DFT results

Ti8Si7Ge [C2/m], Ga replacing Si (site 3 of 4), 1 in 14
functional: GGA-PBEsol
substitution energy: 0.26 eV